Computed values

hexagonal Sc₂FeCuO₅ (P6̄m2) | r2SCAN+U | formation energy: -2.73 eV per atom
Ti8MnCu7 (P4mm) | r2SCAN | formation energy: -0.10 eV per atom
monoclinic CuK₃Sb₂ (P2₁) | r2SCAN | formation energy: -0.43 eV per atom
triclinic SnSc₂O₅ (P1̄) | r2SCAN+rVV10 | formation energy: -3.12 eV per atom